At the r2SCAN+rVV10 level, α-tetrathiafulvalene (C$_{6}$H$_{4}$S$_{4}$) (space group No. 14) (P = 0.5 GPa) shows a hole mass (harmonic mean over directions) of 1.901 m_e. At the DFT (r2SCAN) level, trigonal CaK$_{2}$Se$_{2}$ (space group No. 164) (remark: doubtful) shows a hole mass (harmonic mean over directions) of 2.561 m_e. According to DFT (PBEsol), tetragonal CsMg$_{4}$SbAs$_{2}$ (space group No. 123) ((100) biaxial strain, ε = +1%) has a hole mass (harmonic mean over directions) of 1.429 m_e, an energy relative to the unstrained cell of 0.808 meV/atom and a mean in-plane stress, positive in tension of 0.587 GPa. According to DFT (r2SCAN), tetragonal Zn$_{4}$O$_{3}$S (space group No. 121) (uniaxial strain ε = +0.8% along [110]) has a hole mass (harmonic mean over directions) of 0.490 m_e, an energy relative to the unstrained cell of 0.301 meV/atom and a uniaxial stress, positive in tension of 0.891 GPa. At the DFT (PBEsol) level, orthorhombic Pb$_{2}$BiTaO$_{6}$ (space group No. 25) (remark: doubtful) shows a hole mass (harmonic mean over directions) of 1.360 m_e. According to DFT (LDA), orthorhombic aluminum orthoarsenate (space group No. 63) (remark: doubtful) has a hole mass (harmonic mean over directions) of 2.704 m_e. At the DFT (r2SCAN) level, ZnCdP8 (space group P-1) (remark: doubtful: the gap is so narrow that the bands may be inverted) shows a hole mass (harmonic mean over directions) of 0.181 m_e. According to DFT (PBEsol), BeMg3S4 (space group I-42m) has a hole mass (harmonic mean over directions) of 0.626 m_e, a shear modulus (Hill average) of 24.47 GPa, a Young's modulus (Hill average) of 65.37 GPa, an elastic constant C11 of 87.34 GPa and an elastic constant C12 of 55.71 GPa. According to rSCAN, tetragonal TlAlPo$_{2}$ (space group No. 140) has a hole mass (harmonic mean over directions) of 0.492 m_e. At the LAK level, rhombohedral ordered CdS$_{0.8}$Se$_{0.2}$ (space group No. 160) shows a hole mass (harmonic mean over directions) of 0.465 m_e. At the DFT (r2SCAN) level, rhombohedral B$_{5}$AlN$_{4}$P$_{2}$ (space group No. 146) (+1% (0001) biaxial strain, out-of-plane dimension fixed) shows a hole mass (harmonic mean over directions) of 0.830 m_e, an energy relative to the unstrained cell of 3.693 meV/atom and a mean in-plane stress, positive in tension of 6.746 GPa. At the DFT (PBEsol) level, Pb3Be3S2Se4 (space group Cm) (+1.5% uniaxial strain along [010], other dimensions held) shows a hole mass (harmonic mean over directions) of 0.574 m_e, a median energy of the optical transitions of 4.120 eV, an energy relative to the unstrained cell of 1.111 meV/atom and a uniaxial stress, positive in tension of 1.014 GPa. According to DFT (PBEsol), monoclinic Bi$_{3}$SbV$_{4}$O$_{16}$ (space group No. 3) ((100) biaxial strain, ε = -1.6%) (remark: doubtful) has a hole mass (harmonic mean over directions) of 1.548 m_e. According to DFT (r2SCAN), trigonal InAl$_{5}$N$_{6}$ (space group No. 156) has a hole mass (harmonic mean over directions) of 0.816 m_e. According to mBEEF, MnC18N5H16O4 (space group P-1) (+4.5% [001] uniaxial strain) (remark: doubtful) has a hole mass (harmonic mean over directions) of 1.473 m_e. According to DFT (PBEsol), chalcopyrite silver aluminum ditelluride ((100) biaxial strain, ε = -1.5%) has a hole mass (harmonic mean over directions) of 0.235 m_e, an energy relative to the unstrained cell of 2.404 meV/atom and a mean in-plane stress, positive in tension of -0.822 GPa. At the r2SCAN+D3(BJ) level, monoclinic manganous iodide (space group No. 12) (constrained to the MnAt$_{2}$ lattice) shows a hole mass (harmonic mean over directions) of 0.796 m_e and a largest spin moment on one atom of 4.652 μB. In the lab, unstrained MnI2 (hexagonal, P-3m1) shows an ordered moment of 4.6 μB (for Mn, neutron diffraction). According to DFT (r2SCAN), orthorhombic Sc$_{2}$VPO$_{8}$ (space group No. 38) (remark: doubtful) has a hole mass (harmonic mean over directions) of 1.957 m_e. At the DFT (r2SCAN) level, rhombohedral Pb$_{3}$SnMgTe$_{5}$ (space group No. 160) (uniaxial strain ε = -3% along [11$\bar{2}$0]) shows a hole mass (harmonic mean over directions) of 0.222 m_e, an energy relative to the unstrained cell of 3.853 meV/atom and a uniaxial stress, positive in tension of -1.231 GPa. At the r2SCAN+D3(BJ) level, C10H4N2S2 (space group P21/c) shows a hole mass (harmonic mean over directions) of 2.773 m_e. At the DFT (LDA) level, monoclinic CsK$_{2}$TlCl$_{4}$ (space group No. 10) ((010) biaxial strain, ε = +1%) shows a hole mass (harmonic mean over directions) of 1.397 m_e, an energy relative to the unstrained cell of 0.469 meV/atom and a mean in-plane stress, positive in tension of 0.368 GPa. According to BEEF-vdW, hexagonal Ga$_{5}$C$_{3}$N (space group No. 186) (remark: doubtful: the gap is so narrow that the bands may be inverted) has a hole mass (harmonic mean over directions) of 0.379 m_e. At the HISS level, pyrochlore lanthanum zirconium oxide (remark: doubtful) shows a hole mass (harmonic mean over directions) of 1.319 m_e. At the DFT (LDA) level, monoclinic C$_{12}$H$_{28}$NiP$_{2}$Se$_{4}$ (space group No. 14) (P = 6 GPa) (remark: doubtful) shows a hole mass (harmonic mean over directions) of 6.685 m_e. At the MS2 level, cubic lead(II) metasilicate (space group No. 221) shows a hole mass (harmonic mean over directions) of 0.463 m_e. According to DFT (LDA), monoclinic ordered Ga$_{0.5}$Al$_{0.5}$N (space group No. 8) (+1.5% (100) biaxial strain, out-of-plane dimension fixed) has a hole mass (harmonic mean over directions) of 0.533 m_e. At the DFT (r2SCAN) level, cubic NaScRuH$_{6}$ (space group No. 216) shows a hole mass (harmonic mean over directions) of 5.544 m_e. According to DFT (r2SCAN), CuScSe2 (space group P3m1) has a hole mass (harmonic mean over directions) of 0.405 m_e, a shear modulus (Hill average) of 31.53 GPa, a Young's modulus (Hill average) of 83.11 GPa, an elastic constant C11 of 128.7 GPa and an elastic constant C12 of 53.85 GPa. At the DFT (PBEsol) level, SrNiSeO6 (space group P312) shows a hole mass (harmonic mean over directions) of 2.782 m_e, a shear modulus (Hill average) of 56.57 GPa, a Young's modulus (Hill average) of 146.1 GPa, an elastic constant C11 of 244.2 GPa and an elastic constant C12 of 98.77 GPa. At the DFT (PBEsol) level, wurtzite-stannite Cu2ZnGeS4 (space group Pmn21) (+1.6% uniaxial strain along [010]) shows a hole mass (harmonic mean over directions) of 0.337 m_e, an energy relative to the unstrained cell of 1.332 meV/atom and a uniaxial stress, positive in tension of 1.542 GPa. At the rev-vdW-DF2 level, rhombohedral Sn$_{2}$BiNbO$_{6}$ (space group No. 146) shows a hole mass (harmonic mean over directions) of 0.672 m_e. According to hybrid DFT (HSE06), orthorhombic As$_{4}$N$_{6}$O (space group No. 58) (remark: doubtful) has a hole mass (harmonic mean over directions) of 2.288 m_e.